Simulation summary

Calculations on a (110)-oriented surface of ordered Mg0.5CdZn0.5SO in #38 (8.7 Å film) with r2SCAN meta-GGA (remark: doubtful: it includes the strain energy of another functional's geometry) yield a surface energy γ of 0.8 J/m2.